Calculated properties

Formula & System & Method & Result \\
\hline
TS3 (aqueous Ge–O cleavage by H2PO4⁻, Ge(OH)3-OGe(OH)3 cluster model of GeO2) & 3 further explicit waters, etchant at 1 mol/L, associative path; at this point: Ge-O breaks & ωB97M-V/SMD//B3LYP-D4 & Ge(central)–O(leaving) Wiberg index 0.17; IAO-derived charge of the germanium center 1.77 e; q_IAO(leaving O) -0.83 e \\
first transition structure for H3O⁺-assisted scission of the Ge-O bond of GeCl3-OGeH3, a molecular model of GeO2, by HF in water & 3 further explicit waters, etchant at 1 mol/L, its parts already together, associative path; at this point: Ge-F forms and H transfer & ωB97M-V/SMD//B3LYP-D4 & Ge(central)–O(leaving) Wiberg index 0.78; IAO-derived charge of the germanium center 1.25 e; q_IAO(leaving O) -0.88 e; Wiberg bond order of the Ge–F bond being formed 0.15 \\
first intermediate along the pathway for aqueous Ge–O cleavage by HF in GeO2 modeled as the GeCl(OH)2-OGeH3 cluster & 3 further explicit waters, etchant at 1 mol/L, associative path; at this point: adduct & ωB97M-V/SMD//B3LYP-D4 & Ge(central)–O(leaving) Wiberg index 0.71; IAO-derived charge of the germanium center 1.65 e; q_IAO(leaving O) -0.90 e; Ge–F Wiberg index for the newly created bond 0.48 \\
second intermediate in Ge–O bond cleavage of Ge(OH)3-OGe(OH)3 (GeO2 cluster model) by H2SO4 in water & 3 further explicit waters, etchant at 1 mol/L, its parts already together, associative path; at this point: adduct & ωB97M-V/SMD//B3LYP-D4 & Ge(central)–O(leaving) Wiberg index 0.45; IAO-derived charge of the germanium center 1.76 e; q_IAO(leaving O) -0.79 e \\